{"compound": "amorphous HfO2 with 6.7 F per nm²", "system": "reaction Ru(tmm)(CO)3 → Ru(tmm)(CO)2* + CO (Ru(tmm)(CO)3 = tricarbonyl(trimethylenemethane)ruthenium), 1.19 nm² cell, gas at 10 Pa", "method": "transition-state theory on rev-vdW-DF2//r2SCAN+rVV10", "remark": "this method missed its lab check on sticking probabilities; one patch of a glass that a learned potential made; the slab has a lower form", "common logarithm of the net per-site reaction rate in s⁻¹ at 150 °C, competition from other reactions ignored": -12.5, "common logarithm of the net per-site reaction rate in s⁻¹ at 250 °C, competition from other reactions ignored": -10.3, "common logarithm of the net per-site reaction rate in s⁻¹ at 350 °C, competition from other reactions ignored": -8.8, "common logarithm of the net per-site reaction rate in s⁻¹ at 450 °C, competition from other reactions ignored": -7.7}
{"compound": "pristine TiN(100)", "system": "reaction [C6H4N3]* + Mo(CO)6 → [C6H4N3]Mo(CO)5* + CO at a full inhibitor layer of benzotriazole (bound by benzotriazole → C6H4N3* + ½ H2; 5.0 per nm²), lateral cell area 1.78 nm², under 10 Pa of gas", "method": "transition-state theory on r2SCAN+rVV10", "remark": "not checked against measurements; from a constrained structure, not a true saddle; the final products' energy is unknown; with estimated vibrations", "common logarithm of the net per-site reaction rate in s⁻¹ at 150 °C, competition from other reactions ignored": -73.9, "common logarithm of the net per-site reaction rate in s⁻¹ at 250 °C, competition from other reactions ignored": -60.1, "common logarithm of the net per-site reaction rate in s⁻¹ at 350 °C, competition from other reactions ignored": -50.8}
{"compound": "bare Cu(111)", "system": "reaction Hf(OiPr)4 → C12H27HfO4* + H* (by C-H scission; Hf(OiPr)4 = tetraisopropoxohafnium) at a full inhibitor layer of butanethiol (bound by BuSH → C4H9S* + ½ H2; 6.1 per nm²), less one molecule per cell,, 1.48 nm² cell, gas at 10 Pa", "method": "transition-state theory on r2SCAN+rVV10", "remark": "not checked against measurements; a surface atom is drawn up, over an unknown barrier; an unconfirmed saddle; assumes that the H is carried off; with estimated vibrations", "common logarithm of the net per-site reaction rate in s⁻¹ at 150 °C, competition from other reactions ignored": -15.7, "common logarithm of the net per-site reaction rate in s⁻¹ at 250 °C, competition from other reactions ignored": -13.4, "common logarithm of the net per-site reaction rate in s⁻¹ at 350 °C, competition from other reactions ignored": -11.8}
{"compound": "SiOCH, modeled as methylated amorphous SiO2 with 2.8 Si-CH3 and 1.4 OH per nm²", "system": "reaction C4H7O2* + H2 → nPrCOOH + H* at a full inhibitor layer of butanoic acid (bound by nPrCOOH + OH* → C4H7O2* + H2O; 0.7 per nm²), lateral cell area 1.45 nm², under 10 Pa of gas", "method": "transition-state theory on HSE06-D3(BJ)//r2SCAN+rVV10", "remark": "r2SCAN+rVV10 missed its lab check on layers' densities and losses; one patch of a glass that a learned potential made; the slab may have a lower form", "common logarithm of the net per-site reaction rate in s⁻¹ at 150 °C, competition from other reactions ignored": -14.6, "common logarithm of the net per-site reaction rate in s⁻¹ at 250 °C, competition from other reactions ignored": -11.4, "common logarithm of the net per-site reaction rate in s⁻¹ at 350 °C, competition from other reactions ignored": -9.2, "common logarithm of the net per-site reaction rate in s⁻¹ at 450 °C, competition from other reactions ignored": -7.6}
{"compound": "bare W(110) slab", "system": "reaction [C8H17S]* + Mo(CO)6 → [C8H17S]Mo(CO)5* + CO at a full inhibitor layer of 1-octanethiol (bound by OctSH → C8H17S* + ½ H2; 6.1 per nm²), lateral cell area 1.48 nm², under 10 Pa of gas", "method": "transition-state theory on optB88-vdW//r2SCAN+rVV10", "remark": "not checked against measurements; from a constrained structure, not a true saddle; the final products' energy is unknown; with estimated vibrations", "common logarithm of the net per-site reaction rate in s⁻¹ at 150 °C, competition from other reactions ignored": -59.5, "common logarithm of the net per-site reaction rate in s⁻¹ at 250 °C, competition from other reactions ignored": -48.7, "common logarithm of the net per-site reaction rate in s⁻¹ at 350 °C, competition from other reactions ignored": -41.2}
{"compound": "bare Ru(0001) slab", "system": "reaction [C4H9S]* + TaCl5 → Cl* + [C4H9S]TaCl4 at a full inhibitor layer of butanethiol (bound by BuSH → C4H9S* + ½ H2; 5.7 per nm²), lateral cell area 1.57 nm², under 10 Pa of gas", "method": "transition-state theory on optB88-vdW//r2SCAN+rVV10", "remark": "not checked against measurements; from a constrained structure, not a true saddle; the top may be a constrained point on the way into the layer; with estimated vibrations", "common logarithm of the net per-site reaction rate in s⁻¹ at 250 °C, competition from other reactions ignored": -16.6, "common logarithm of the net per-site reaction rate in s⁻¹ at 400 °C, competition from other reactions ignored": -13.2, "common logarithm of the net per-site reaction rate in s⁻¹ at 550 °C, competition from other reactions ignored": -10.9}